{"compound": "CoPtNi2", "space_group": "P4mm, #99", "system": "platinum-site iridium, 1 of 8 replaced", "method": "optPBE-vdW", "DOS within ~0.4 eV of EF [states/eV per atom]": 1.403, "spin polarisation of the electronic states near the Fermi level [%]": -49.82, "total spin moment per cell [μB]": 25.93, "highest spin magnetic moment among all atomic sites [μB]": 1.748}
{"compound": "In3AlAsSb3", "space_group": "Pmm2, #25", "system": "aluminum-site cadmium, 1 of 4 replaced", "method": "MS0", "remark": "doubtful: it includes the strain energy of another functional's geometry", "substitutional energy [eV]": 0.62}
{"compound": "RuIr2Si2", "space_group": "P-3m1, #164", "system": "(0001) facet, 10.2-Å-thick slab", "method": "r²SCAN", "mean nearest-neighbour distance [Å]": 2.400, "slab thickness between the outermost nuclei [Å]": 8.230, "separation of the closest pair of atoms [Å]": 2.377}
{"compound": "Ta2Sn3Se10", "space_group": "P-1, #2", "system": "tin-site indium (site 1 of 2), 1 of 6 replaced", "method": "r2SCAN+rVV10", "DOS within ~0.4 eV of EF [states/eV per atom]": 0.257}